Relaxed structures from a DFT study of these cases:
- H2 adsorbed on β-Si3N4(0001) with 6.0 OH and 6.0 NH per nm², carrying the product of O-H* + Mo(MeCp)(CO)2(NO) → O-Mo(CO)2(NO)* + MeCpH
- the reaction Mo(CO)2(NO)* + H2 → MoH(CO)2(NO)* + H* (with that H on an atom that held the fragment) on β-Si3N4(0001) with 6.0 OH and 6.0 NH per nm², carrying the product of O-H* + Mo(MeCp)(CO)2(NO) → O-Mo(CO)2(NO)* + MeCpH
- the reaction Mo(CO)2(NO)* + H2 → Mo(CO)(NO)(H2)* + CO on β-Si3N4(0001) with 6.0 OH and 6.0 NH per nm², carrying the product of O-H* + Mo(MeCp)(CO)2(NO) → O-Mo(CO)2(NO)* + MeCpH

They can include metastable forms and reference structures, such as a clean host or a free molecule. Learned potentials proposed many of the starting structures, and made any amorphous part.

A slab (C2H37MoN61O12Si45), relaxed in r2SCAN+rVV10 with the first 60 atoms held:
158
Lattice="13.1581 0 0 -6.5791 11.3953 0 0 0 27.5" pbc="T T F"
H 10.907 0.976 6
H 6.859 1.361 6
H 1.971 1.461 6
H 4.328 4.775 6
H 0.28 5.159 6
H 8.55 5.26 6
H -2.251 8.573 6
H 6.859 8.958 6
H 1.971 9.058 6
H 4.546 1.866 6.36
H -0.657 2.727 6.36
H 9.269 3.005 6.359
H -2.033 5.664 6.36
H 5.922 6.525 6.36
H 2.689 6.803 6.359
H 4.546 9.463 6.36
H -0.657 10.323 6.36
H -3.89 10.602 6.359
N 8.772 0 7.197
Si 10.487 0.212 7.197
Si 7.731 1.379 7.197
Si 1.52 2.207 7.197
N -0.203 2.392 7.197
N 4.609 2.426 7.197
N 8.752 2.779 7.197
N 2.193 3.798 7.197
Si 3.908 4.011 7.197
Si 1.152 5.177 7.197
Si 8.099 6.006 7.197
N -1.97 6.225 7.197
N 6.376 6.191 7.197
N 2.173 6.577 7.197
N -4.386 7.597 7.197
Si -2.672 7.809 7.197
Si 7.731 8.975 7.197
Si 1.52 9.804 7.197
N -0.203 9.989 7.197
N 4.609 10.023 7.197
N -4.406 10.375 7.197
N 4.386 0 8.649
N 10.985 1.02 8.649
N 1.97 1.372 8.649
N 6.783 1.406 8.649
Si 5.059 1.591 8.649
Si -1.152 2.42 8.649
Si 9.251 3.586 8.649
N -2.193 3.799 8.649
N 4.406 4.818 8.649
N 0.203 5.205 8.649
N 8.549 5.171 8.649
Si -1.52 5.389 8.649
Si 5.427 6.218 8.649
Si 2.672 7.384 8.649
N 4.386 7.597 8.649
N -2.173 8.617 8.649
N 1.97 8.969 8.649
N 6.782 9.003 8.649
Si 5.059 9.188 8.649
Si -1.152 10.017 8.649
Si -3.908 11.183 8.649
N 8.769 0.001 10.116
Si 10.489 0.203 10.096
Si 7.736 1.39 10.098
Si 1.505 2.205 10.104
N -0.219 2.396 10.099
N 4.605 2.402 10.1
N 8.761 2.789 10.095
N 2.192 3.795 10.112
Si 3.911 3.994 10.094
Si 1.166 5.191 10.095
Si 8.087 6.008 10.093
N -1.969 6.207 10.097
N 6.364 6.198 10.093
N 2.192 6.592 10.102
N -4.384 7.598 10.119
Si -2.665 7.795 10.095
Si 7.742 8.988 10.097
Si 1.504 9.808 10.1
N -0.224 9.996 10.102
N 4.62 10.012 10.1
N -4.394 10.392 10.119
N 10.975 1.016 11.538
N 6.788 1.428 11.545
N 4.418 4.799 11.535
N 0.22 5.24 11.54
N 8.534 5.17 11.537
N 1.948 8.981 11.55
N 1.925 1.374 11.568
Si 5.067 1.586 11.568
Si -1.162 2.404 11.562
Si 9.251 3.597 11.554
Si -1.496 5.377 11.552
Si 5.416 6.204 11.55
Si 2.674 7.416 11.565
N -2.162 8.587 11.55
N 6.804 9.011 11.552
Si 5.076 9.198 11.57
Si -1.162 10.004 11.569
Si -3.935 11.209 11.598
N -2.189 3.796 11.652
N 4.397 7.602 11.661
N -2.209 11.388 11.688
N 6.422 6.191 12.95
N 4.59 10.093 12.934
Si 10.46 0.237 13.008
Si 7.722 1.369 13.013
Si 1.542 2.241 13.04
N -0.172 2.43 12.98
N 4.557 2.455 12.965
N 8.754 2.741 12.962
Si 3.882 4.035 13
Si 1.154 5.185 13.004
Si 8.123 5.992 13.003
N -2.001 6.216 12.966
N 2.174 6.561 12.972
Si -2.667 7.784 13.003
Si 7.722 8.905 13.002
Si 1.552 9.818 13.027
N -0.161 10.014 12.97
N 8.763 0.014 13.141
N 2.189 3.836 13.086
N -4.366 7.575 13.136
N -4.399 10.308 13.053
H -3.514 10.046 13.504
H 4.055 1.849 13.617
H 9.524 2.636 13.623
H -0.469 3.175 13.612
H -2.464 5.595 13.628
H 2.936 6.472 13.643
H 6.091 6.893 13.609
H -0.464 10.719 13.643
H 4.525 9.535 13.777
H 11.811 1.488 14.162
H 6 1.978 14.214
O 6.646 8.793 14.245
H -1.294 8.981 14.223
O 10.915 1.13 14.299
O 6.741 1.356 14.311
O 2.107 1.495 14.323
H 8.451 4.23 14.257
O 4.337 4.897 14.311
O 0.186 5.123 14.318
H 5.266 5.167 14.262
O 8.64 5.18 14.32
H -0.54 5.764 14.272
H 1.853 8.056 14.284
O -2.207 8.653 14.304
O 2.042 9.004 14.346
H 6.674 11.133 14.913
H 7.022 8.431 15.059
Mo -4.485 11.24 15.448
H 0.092 0.171 15.559
C -2.538 11.103 15.789
O -1.439 10.974 16.086
N -4.647 9.62 16.231
O -4.831 8.525 16.636
C 1.969 0.691 17.224
O 1.913 1.164 18.266

A slab (C2H35MoN61O12Si45), relaxed in r2SCAN+rVV10 with the first 60 atoms held:
156
Lattice="13.1581 0 0 -6.5791 11.3953 0 0 0 27.5" pbc="T T F"
H 10.907 0.976 6
H 6.859 1.361 6
H 1.971 1.461 6
H 4.328 4.775 6
H 0.28 5.159 6
H 8.55 5.26 6
H -2.251 8.573 6
H 6.859 8.958 6
H 1.971 9.058 6
H 4.546 1.866 6.36
H -0.657 2.727 6.36
H 9.269 3.005 6.359
H -2.033 5.664 6.36
H 5.922 6.525 6.36
H 2.689 6.803 6.359
H 4.546 9.463 6.36
H -0.657 10.323 6.36
H -3.89 10.602 6.359
N 8.772 0 7.197
Si 10.487 0.212 7.197
Si 7.731 1.379 7.197
Si 1.52 2.207 7.197
N -0.203 2.392 7.197
N 4.609 2.426 7.197
N 8.752 2.779 7.197
N 2.193 3.798 7.197
Si 3.908 4.011 7.197
Si 1.152 5.177 7.197
Si 8.099 6.006 7.197
N -1.97 6.225 7.197
N 6.376 6.191 7.197
N 2.173 6.577 7.197
N -4.386 7.597 7.197
Si -2.672 7.809 7.197
Si 7.731 8.975 7.197
Si 1.52 9.804 7.197
N -0.203 9.989 7.197
N 4.609 10.023 7.197
N -4.406 10.375 7.197
N 4.386 0 8.649
N 10.985 1.02 8.649
N 1.97 1.372 8.649
N 6.783 1.406 8.649
Si 5.059 1.591 8.649
Si -1.152 2.42 8.649
Si 9.251 3.586 8.649
N -2.193 3.799 8.649
N 4.406 4.818 8.649
N 0.203 5.205 8.649
N 8.549 5.171 8.649
Si -1.52 5.389 8.649
Si 5.427 6.218 8.649
Si 2.672 7.384 8.649
N 4.386 7.597 8.649
N -2.173 8.617 8.649
N 1.97 8.969 8.649
N 6.782 9.003 8.649
Si 5.059 9.188 8.649
Si -1.152 10.017 8.649
Si -3.908 11.183 8.649
N 8.772 0.001 10.118
Si 10.492 0.199 10.097
Si 7.738 1.391 10.098
Si 1.504 2.205 10.106
N -0.221 2.396 10.098
N 4.612 2.405 10.101
N 8.761 2.792 10.097
N 2.193 3.794 10.115
Si 3.913 3.995 10.097
Si 1.163 5.186 10.096
Si 8.083 6.009 10.098
N -1.971 6.207 10.095
N 6.358 6.2 10.1
N 2.188 6.589 10.099
N -4.388 7.6 10.122
Si -2.667 7.795 10.096
Si 7.743 8.995 10.096
Si 1.505 9.807 10.097
N -0.221 9.993 10.101
N 4.612 10.005 10.098
N -4.386 10.392 10.112
N 11.001 0.988 11.548
N 6.799 1.43 11.549
N 4.419 4.791 11.547
N 0.216 5.232 11.54
N 8.518 5.176 11.549
Si -1.501 5.373 11.549
N 1.945 8.977 11.548
N 1.923 1.371 11.568
Si 5.079 1.588 11.568
Si -1.166 2.405 11.559
Si 9.241 3.606 11.559
N 10.96 3.793 11.641
Si 5.413 6.2 11.563
Si 2.663 7.405 11.563
N -2.161 8.584 11.552
N 6.804 9.045 11.55
Si 5.075 9.182 11.558
Si -1.162 10 11.565
Si -3.916 11.217 11.581
N 4.387 7.596 11.66
N -2.192 11.393 11.667
Si 10.471 0.224 13.017
Si 7.734 1.364 13.016
N -0.186 2.442 12.968
N 4.557 2.444 12.97
N 8.765 2.734 12.963
Si 3.876 4.02 13.011
Si 1.147 5.164 13.008
Si 8.113 6.011 13.02
N -2.02 6.209 12.957
N 6.414 6.224 12.966
N 2.17 6.543 12.968
Si -2.674 7.781 13.008
Si 7.737 8.947 13.011
Si 1.537 9.818 13.017
N -0.166 10.015 12.972
N 4.556 10.03 12.971
N -4.334 10.31 13.022
N 8.775 0.002 13.139
Si 1.519 2.217 13.052
N 2.183 3.81 13.105
N -4.381 7.595 13.154
H -3.442 10.037 13.452
H 4.091 1.824 13.634
H 9.53 2.649 13.631
H -0.489 3.167 13.618
H -2.471 5.589 13.628
H 2.935 6.448 13.636
H 6.089 6.906 13.65
H 4.047 9.413 13.606
H -0.475 10.709 13.654
H 5.923 9.552 14.065
H 11.849 1.436 14.202
H -1.27 8.951 14.234
O 10.947 1.087 14.314
O 6.764 1.335 14.319
O 1.975 1.416 14.341
H 6.031 1.967 14.264
H 8.439 4.239 14.271
O 4.323 4.888 14.319
O 0.177 5.116 14.319
H 5.251 5.161 14.295
O 8.637 5.186 14.325
H -0.54 5.766 14.284
H 1.872 8.046 14.265
O -2.183 8.628 14.308
O 2.075 8.994 14.317
O 6.709 9.003 14.276
Mo -4.349 11.129 15.393
C -2.494 11.078 15.879
N -4.416 9.477 16.146
O -1.381 10.995 16.179
O -4.481 8.402 16.588
C 1.933 0.503 17.175
O 1.771 0.932 18.226

A slab (C2H35MoN61O12Si45), relaxed in r2SCAN+rVV10 with the first 60 atoms held:
156
Lattice="13.1581 0 0 -6.5791 11.3953 0 0 0 27.5" pbc="T T F"
H 10.907 0.976 6
H 6.859 1.361 6
H 1.971 1.461 6
H 4.328 4.775 6
H 0.28 5.159 6
H 8.55 5.26 6
H -2.251 8.573 6
H 6.859 8.958 6
H 1.971 9.058 6
H 4.546 1.866 6.36
H -0.657 2.727 6.36
H 9.268 3.005 6.359
H -2.033 5.664 6.36
H 5.922 6.525 6.36
H 2.69 6.803 6.359
H 4.546 9.463 6.36
H -0.657 10.323 6.36
H -3.89 10.602 6.359
N 8.772 0 7.197
Si 10.487 0.212 7.197
Si 7.731 1.378 7.197
Si 1.52 2.207 7.197
N -0.203 2.392 7.197
N 4.609 2.426 7.197
N 8.752 2.779 7.197
N 2.193 3.798 7.197
Si 3.908 4.011 7.197
Si 1.152 5.177 7.197
Si 8.099 6.006 7.197
N -1.97 6.225 7.197
N 6.376 6.19 7.197
N 2.173 6.577 7.197
N -4.386 7.597 7.197
Si -2.672 7.809 7.197
Si 7.731 8.975 7.197
Si 1.52 9.804 7.197
N -0.203 9.989 7.197
N 4.609 10.023 7.197
N -4.406 10.375 7.197
N 4.386 0 8.649
N 10.985 1.02 8.649
N 1.97 1.372 8.649
N 6.782 1.406 8.649
Si 5.059 1.591 8.649
Si -1.152 2.42 8.649
Si 9.251 3.586 8.649
N -2.193 3.798 8.649
N 4.406 4.818 8.649
N 0.203 5.205 8.649
N 8.549 5.171 8.649
Si -1.52 5.39 8.649
Si 5.427 6.218 8.649
Si 2.672 7.384 8.649
N 4.386 7.597 8.649
N -2.173 8.617 8.649
N 1.97 8.969 8.649
N 6.782 9.003 8.649
Si 5.059 9.188 8.649
Si -1.152 10.017 8.649
Si -3.908 11.183 8.649
N 8.773 0.003 10.112
Si 10.492 0.198 10.097
Si 7.739 1.392 10.1
Si 1.5 2.205 10.109
N -0.223 2.4 10.094
N 4.617 2.407 10.102
N 8.755 2.797 10.097
N 2.192 3.793 10.12
Si 3.912 3.992 10.1
Si 1.161 5.186 10.098
Si 8.078 6.008 10.099
N -1.972 6.211 10.095
N 6.353 6.197 10.105
N 2.188 6.586 10.098
N 8.767 7.6 10.128
Si -2.669 7.798 10.1
Si 7.743 8.996 10.097
Si 1.514 9.807 10.096
N -0.214 9.981 10.096
N 4.619 10.005 10.101
N -4.385 10.391 10.107
N 11.004 0.987 11.545
Si -1.183 2.416 11.545
N 0.212 5.229 11.542
Si -1.506 5.373 11.546
N 1.986 8.986 11.537
N 1.913 1.365 11.57
N 6.809 1.432 11.555
Si 5.094 1.585 11.567
Si 9.225 3.606 11.563
N 10.942 3.801 11.628
N 4.411 4.78 11.558
N 8.503 5.182 11.559
Si 5.405 6.191 11.567
Si 2.665 7.402 11.561
N -2.172 8.587 11.562
N 6.811 9.054 11.566
Si 5.075 9.179 11.559
Si -1.146 9.993 11.562
Si -3.889 11.231 11.559
N -2.173 11.394 11.633
N 4.39 7.592 11.662
N -0.214 2.477 12.946
N -0.13 9.992 12.921
Si 10.485 0.227 13.019
Si 7.733 1.343 13.029
N 4.556 2.428 12.97
N 8.757 2.73 12.969
Si 3.863 3.996 13.019
Si 1.147 5.146 13.011
Si 8.102 6.022 13.027
N -2.043 6.201 12.956
N 6.403 6.232 12.973
N 2.174 6.521 12.955
Si -2.671 7.782 13.011
Si 7.775 8.999 13.003
Si 1.549 9.815 13.008
N 4.58 10.026 12.986
N -4.24 10.305 12.994
Si 1.474 2.188 13.064
N 2.17 3.777 13.137
N 2.217 11.392 13.135
N 8.763 7.608 13.182
H -3.332 10.043 13.383
H 4.133 1.793 13.646
H 9.527 2.647 13.632
H -0.516 3.196 13.601
H -2.504 5.571 13.612
H 2.923 6.458 13.642
H 4.054 9.414 13.614
H 6.037 6.863 13.68
H -0.591 10.232 13.791
H 5.951 9.768 13.973
H 11.868 1.441 14.2
H -0.547 5.785 14.245
O 10.97 1.082 14.316
O 1.776 1.314 14.343
H 8.442 4.237 14.252
O 4.317 4.859 14.332
O 0.166 5.133 14.316
H 5.255 5.092 14.327
O 8.621 5.189 14.329
H 1.824 8.064 14.303
O -2.1 8.642 14.278
O 2.085 8.996 14.315
O 6.816 9.383 14.289
O 6.799 1.315 14.356
H 6.077 1.954 14.358
H -2.457 8.385 15.143
Mo -4.599 10.943 15.32
C 3.659 0.218 16.032
N -4.186 9.369 16.087
O 4.656 0.583 16.474
O -3.782 8.349 16.541
C 1.209 0.133 17.039
O 0.769 0.466 18.042

A slab (C2H37MoN61O12Si45), relaxed in r2SCAN+rVV10 with the first 60 atoms held:
158
Lattice="13.1581 0 0 -6.5791 11.3953 0 0 0 27.5" pbc="T T F"
H 10.907 0.976 6
H 6.859 1.361 6
H 1.971 1.461 6
H 4.328 4.775 6
H 0.28 5.159 6
H 8.55 5.26 6
H -2.251 8.573 6
H 6.859 8.958 6
H 1.971 9.058 6
H 4.546 1.866 6.36
H -0.657 2.727 6.36
H 9.269 3.005 6.359
H -2.033 5.664 6.36
H 5.922 6.525 6.36
H 2.689 6.803 6.359
H 4.546 9.463 6.36
H -0.657 10.323 6.36
H -3.89 10.602 6.359
N 8.772 0 7.197
Si 10.487 0.212 7.197
Si 7.731 1.379 7.197
Si 1.52 2.207 7.197
N -0.203 2.392 7.197
N 4.609 2.426 7.197
N 8.752 2.779 7.197
N 2.193 3.798 7.197
Si 3.908 4.011 7.197
Si 1.152 5.177 7.197
Si 8.099 6.006 7.197
N -1.97 6.225 7.197
N 6.376 6.191 7.197
N 2.173 6.577 7.197
N -4.386 7.597 7.197
Si -2.672 7.809 7.197
Si 7.731 8.975 7.197
Si 1.52 9.804 7.197
N -0.203 9.989 7.197
N 4.609 10.023 7.197
N -4.406 10.375 7.197
N 4.386 0 8.649
N 10.985 1.02 8.649
N 1.97 1.372 8.649
N 6.783 1.406 8.649
Si 5.059 1.591 8.649
Si -1.152 2.42 8.649
Si 9.251 3.586 8.649
N -2.193 3.799 8.649
N 4.406 4.818 8.649
N 0.203 5.205 8.649
N 8.549 5.171 8.649
Si -1.52 5.389 8.649
Si 5.427 6.218 8.649
Si 2.672 7.384 8.649
N 4.386 7.597 8.649
N -2.173 8.617 8.649
N 1.97 8.969 8.649
N 6.782 9.003 8.649
Si 5.059 9.188 8.649
Si -1.152 10.017 8.649
Si -3.908 11.183 8.649
N 8.769 0.001 10.116
Si 10.489 0.203 10.096
Si 7.736 1.39 10.098
Si 1.504 2.205 10.104
N -0.219 2.396 10.099
N 4.605 2.402 10.1
N 8.762 2.789 10.095
N 2.192 3.795 10.112
Si 3.911 3.994 10.094
Si 1.166 5.191 10.095
Si 8.087 6.008 10.093
N -1.969 6.207 10.097
N 6.364 6.198 10.093
N 2.192 6.592 10.102
N -4.384 7.598 10.119
Si -2.665 7.795 10.095
Si 7.742 8.988 10.096
Si 1.504 9.808 10.1
N -0.224 9.996 10.102
N 4.62 10.012 10.1
N -4.394 10.392 10.119
N 10.975 1.016 11.538
N 6.788 1.428 11.545
N 4.418 4.799 11.535
N 0.22 5.24 11.54
N 8.534 5.169 11.537
N 1.948 8.981 11.55
N 1.925 1.374 11.568
Si 5.067 1.586 11.568
Si -1.161 2.404 11.562
Si 9.251 3.597 11.554
Si -1.496 5.377 11.551
Si 5.416 6.204 11.55
Si 2.674 7.416 11.566
N -2.162 8.588 11.55
N 6.804 9.01 11.551
Si 5.076 9.198 11.57
Si -1.162 10.004 11.569
Si -3.935 11.209 11.598
N -2.189 3.796 11.652
N 4.397 7.602 11.662
N -2.209 11.388 11.689
N 6.422 6.191 12.95
N 4.59 10.094 12.934
Si 10.46 0.238 13.008
Si 7.722 1.369 13.013
Si 1.542 2.242 13.04
N -0.172 2.43 12.98
N 4.557 2.456 12.965
N 8.753 2.741 12.962
Si 3.883 4.035 13
Si 1.154 5.185 13.004
Si 8.123 5.991 13.003
N -2 6.217 12.966
N 2.173 6.561 12.972
Si -2.667 7.784 13.003
Si 7.721 8.904 13.002
Si 1.552 9.818 13.027
N -0.161 10.014 12.97
N 8.763 0.014 13.142
N 2.189 3.836 13.086
N -4.366 7.574 13.136
N -4.4 10.308 13.053
H -3.516 10.046 13.504
H 4.056 1.849 13.617
H 9.524 2.635 13.623
H -0.468 3.175 13.612
H -2.465 5.595 13.628
H 2.936 6.471 13.643
H 6.092 6.893 13.608
H -0.464 10.719 13.644
H 4.527 9.536 13.778
H 11.811 1.489 14.161
H 6 1.979 14.213
O 6.644 8.792 14.244
H -1.294 8.98 14.226
O 10.915 1.131 14.299
O 6.74 1.357 14.312
O 2.109 1.495 14.322
H 8.452 4.229 14.256
O 4.337 4.898 14.311
O 0.185 5.122 14.318
H 5.266 5.168 14.261
O 8.641 5.18 14.32
H -0.54 5.763 14.271
H 1.854 8.056 14.283
O -2.208 8.653 14.305
O 2.042 9.004 14.346
H 6.673 11.136 14.906
H 7.02 8.432 15.059
Mo -4.493 11.239 15.446
H 0.087 0.171 15.554
C -2.545 11.101 15.787
O -1.446 10.975 16.083
N -4.662 9.622 16.234
O -4.851 8.53 16.643
C 1.959 0.694 17.22
O 1.902 1.169 18.261

A slab (C2H37MoN61O12Si45), relaxed in r2SCAN+rVV10 with the first 60 atoms held:
158
Lattice="13.1581 0 0 -6.5791 11.3953 0 0 0 27.5" pbc="T T F"
H 10.907 0.976 6
H 6.859 1.361 6
H 1.971 1.461 6
H 4.328 4.775 6
H 0.28 5.159 6
H 8.55 5.26 6
H -2.251 8.573 6
H 6.859 8.958 6
H 1.971 9.058 6
H 4.546 1.866 6.36
H -0.657 2.727 6.36
H 9.269 3.005 6.359
H -2.033 5.664 6.36
H 5.922 6.525 6.36
H 2.689 6.803 6.359
H 4.546 9.463 6.36
H -0.657 10.323 6.36
H -3.89 10.602 6.359
N 8.772 0 7.197
Si 10.487 0.212 7.197
Si 7.731 1.379 7.197
Si 1.52 2.207 7.197
N -0.203 2.392 7.197
N 4.609 2.426 7.197
N 8.752 2.779 7.197
N 2.193 3.798 7.197
Si 3.908 4.011 7.197
Si 1.152 5.177 7.197
Si 8.099 6.006 7.197
N -1.97 6.225 7.197
N 6.376 6.191 7.197
N 2.173 6.577 7.197
N -4.386 7.597 7.197
Si -2.672 7.809 7.197
Si 7.731 8.975 7.197
Si 1.52 9.804 7.197
N -0.203 9.989 7.197
N 4.609 10.023 7.197
N -4.406 10.375 7.197
N 4.386 0 8.649
N 10.985 1.02 8.649
N 1.97 1.372 8.649
N 6.783 1.406 8.649
Si 5.059 1.591 8.649
Si -1.152 2.42 8.649
Si 9.251 3.586 8.649
N -2.193 3.799 8.649
N 4.406 4.818 8.649
N 0.203 5.205 8.649
N 8.549 5.171 8.649
Si -1.52 5.389 8.649
Si 5.427 6.218 8.649
Si 2.672 7.384 8.649
N 4.386 7.597 8.649
N -2.173 8.617 8.649
N 1.97 8.969 8.649
N 6.782 9.003 8.649
Si 5.059 9.188 8.649
Si -1.152 10.017 8.649
Si -3.908 11.183 8.649
N 8.769 0 10.12
Si 10.488 0.203 10.099
Si 7.735 1.39 10.096
Si 1.51 2.206 10.104
N -0.218 2.386 10.101
N 4.612 2.406 10.1
N 8.763 2.787 10.093
N 2.193 3.798 10.107
Si 3.912 3.996 10.096
Si 1.163 5.187 10.098
Si 8.085 6.009 10.095
N -1.972 6.202 10.098
N 6.361 6.204 10.096
N 2.188 6.59 10.098
N -4.387 7.6 10.12
Si -2.666 7.791 10.095
Si 7.743 8.994 10.094
Si 1.502 9.806 10.097
N -0.225 9.992 10.104
N 4.612 10.01 10.099
N -4.389 10.393 10.114
N 6.79 1.423 11.544
Si 9.252 3.601 11.549
N 4.423 4.799 11.537
N 0.217 5.235 11.541
N 8.527 5.17 11.541
N 1.943 8.975 11.547
N 6.799 9.039 11.544
N 10.983 0.998 11.559
N 1.961 1.386 11.555
Si 5.067 1.588 11.569
Si -1.144 2.395 11.576
Si -1.498 5.367 11.555
Si 5.417 6.204 11.558
Si 2.664 7.402 11.563
N -2.167 8.583 11.552
Si 5.075 9.186 11.557
Si -1.171 9.998 11.567
Si -3.926 11.215 11.59
N 10.969 3.783 11.652
N 4.388 7.601 11.663
N -2.2 11.389 11.681
N -0.137 2.375 12.948
Si 10.454 0.223 13.003
Si 7.722 1.362 13.004
Si 1.56 2.231 13.043
N 4.575 2.456 12.974
N 8.757 2.729 12.95
Si 3.89 4.034 13.005
Si 1.143 5.163 13.013
Si 8.117 5.999 13.011
N -2.014 6.212 12.96
N 6.418 6.21 12.958
N 2.167 6.551 12.971
Si -2.679 7.78 13.006
Si 7.726 8.925 13.006
Si 1.523 9.806 13.013
N -0.177 10.002 12.976
N 4.557 10.038 12.978
N -4.384 10.313 13.032
N 2.199 3.832 13.083
N 8.777 7.582 13.143
N 2.178 11.389 13.141
H -3.507 10.07 13.504
H 4.054 1.854 13.618
H 9.531 2.659 13.608
H -2.451 5.589 13.637
H 2.94 6.438 13.627
H 6.109 6.909 13.634
H 4.03 9.413 13.592
H -0.484 10.698 13.656
H -0.591 2.719 13.786
H 5.909 9.449 14.087
H 6.01 1.961 14.227
H 8.425 4.224 14.243
H 1.895 8.037 14.243
O 10.917 1.114 14.314
O 6.763 1.351 14.318
O 2.153 1.495 14.316
O 4.336 4.905 14.313
O 0.198 5.137 14.339
H 5.263 5.185 14.275
O 8.632 5.169 14.316
H -0.523 5.779 14.299
O -2.216 8.632 14.316
H -1.3 8.948 14.257
O 6.678 8.868 14.257
O 2.072 8.99 14.317
H -6.465 11.387 14.931
H 10.403 0.909 15.102
Mo -4.459 11.234 15.462
H 0.136 0.19 15.681
C -2.523 11.071 15.767
O -1.416 10.934 16.047
N -4.587 9.607 16.268
O -4.666 8.542 16.735
C 2.071 0.673 17.234
O 2.067 1.143 18.281

A slab (C2H35MoN61O12Si45), relaxed in r2SCAN+rVV10 with the first 60 atoms held:
156
Lattice="13.1581 0 0 -6.5791 11.3953 0 0 0 27.5" pbc="T T F"
H 10.907 0.976 6
H 6.859 1.361 6
H 1.971 1.461 6
H 4.328 4.775 6
H 0.28 5.159 6
H 8.55 5.26 6
H -2.251 8.573 6
H 6.859 8.958 6
H 1.971 9.058 6
H 4.546 1.866 6.36
H -0.657 2.727 6.36
H 9.269 3.005 6.359
H -2.033 5.664 6.36
H 5.922 6.525 6.36
H 2.689 6.803 6.359
H 4.546 9.463 6.36
H -0.657 10.323 6.36
H -3.89 10.602 6.359
N 8.772 0 7.197
Si 10.487 0.212 7.197
Si 7.731 1.379 7.197
Si 1.52 2.207 7.197
N -0.203 2.392 7.197
N 4.609 2.426 7.197
N 8.752 2.779 7.197
N 2.193 3.798 7.197
Si 3.908 4.011 7.197
Si 1.152 5.177 7.197
Si 8.099 6.006 7.197
N -1.97 6.225 7.197
N 6.376 6.191 7.197
N 2.173 6.577 7.197
N -4.386 7.597 7.197
Si -2.672 7.809 7.197
Si 7.731 8.975 7.197
Si 1.52 9.804 7.197
N -0.203 9.989 7.197
N 4.609 10.023 7.197
N -4.406 10.375 7.197
N 4.386 0 8.649
N 10.985 1.02 8.649
N 1.97 1.372 8.649
N 6.783 1.406 8.649
Si 5.059 1.591 8.649
Si -1.152 2.42 8.649
Si 9.251 3.586 8.649
N -2.193 3.799 8.649
N 4.406 4.818 8.649
N 0.203 5.205 8.649
N 8.549 5.171 8.649
Si -1.52 5.389 8.649
Si 5.427 6.218 8.649
Si 2.672 7.384 8.649
N 4.386 7.597 8.649
N -2.173 8.617 8.649
N 1.97 8.969 8.649
N 6.782 9.003 8.649
Si 5.059 9.188 8.649
Si -1.152 10.017 8.649
Si -3.908 11.183 8.649
N 8.771 0.002 10.116
Si 10.492 0.199 10.096
Si 7.736 1.39 10.097
Si 1.505 2.204 10.106
N -0.218 2.393 10.099
N 4.605 2.402 10.1
N 8.762 2.788 10.093
N 2.192 3.794 10.111
Si 3.911 3.995 10.095
Si 1.165 5.189 10.095
Si 8.085 6.01 10.094
N -1.973 6.207 10.094
N 6.362 6.203 10.095
N 2.191 6.591 10.1
N -4.389 7.602 10.117
Si -2.669 7.795 10.094
Si 7.741 8.996 10.097
Si 1.504 9.81 10.097
N -0.225 9.996 10.103
N 4.614 10.006 10.099
N -4.39 10.397 10.127
N 11.001 0.991 11.543
N 6.789 1.425 11.544
N 4.419 4.803 11.533
N 0.216 5.244 11.536
N 8.532 5.171 11.536
Si -1.5 5.369 11.544
N 1.947 8.982 11.545
N 6.803 9.043 11.549
N 1.922 1.378 11.579
Si 5.068 1.59 11.571
Si -1.157 2.399 11.565
Si 9.249 3.599 11.552
N 10.968 3.786 11.641
Si 5.419 6.204 11.557
Si 2.67 7.414 11.561
N -2.168 8.586 11.551
Si 5.075 9.192 11.567
Si -1.168 10.001 11.568
Si -3.934 11.22 11.608
N 4.394 7.602 11.664
N -2.209 11.39 11.69
Si 10.46 0.236 13.011
Si 7.726 1.37 13.01
Si 1.542 2.263 13.048
N -0.17 2.437 12.979
N 4.56 2.463 12.966
N 8.759 2.736 12.954
Si 3.883 4.042 13
Si 1.146 5.195 13.002
Si 8.12 5.991 13.008
N -2.013 6.199 12.955
N 6.422 6.191 12.955
N 2.167 6.572 12.973
Si -2.67 7.766 13
Si 7.711 8.9 13.019
Si 1.535 9.821 13.014
N -0.169 10.01 12.971
N 4.559 10.05 12.976
N 8.764 0.008 13.131
N 2.189 3.854 13.071
N -4.373 7.577 13.13
N -4.38 10.308 13.092
H -3.476 9.977 13.451
H 4.063 1.859 13.625
H 9.527 2.639 13.619
H -0.484 3.162 13.625
H -2.471 5.578 13.622
H 2.935 6.462 13.635
H 6.114 6.887 13.635
H 4.056 9.435 13.619
H -0.476 10.704 13.652
H 11.812 1.456 14.218
H 6.013 1.981 14.225
O 6.647 8.75 14.242
H -1.274 8.939 14.222
H 5.911 9.382 14.158
O 10.891 1.153 14.286
O 6.753 1.358 14.311
O 2.127 1.56 14.345
H 8.452 4.23 14.267
O 4.321 4.908 14.313
O 0.184 5.129 14.318
H 5.251 5.177 14.294
O 8.652 5.178 14.316
H -0.543 5.767 14.285
H 1.881 8.058 14.264
O -2.185 8.61 14.302
O 2.073 9.007 14.32
Mo -4.435 11.19 15.278
C -2.421 11.097 15.545
C 6.726 11.084 15.731
O -1.368 10.921 15.969
N -4.394 9.616 16.186
O 5.735 10.887 16.273
O -4.378 8.595 16.756
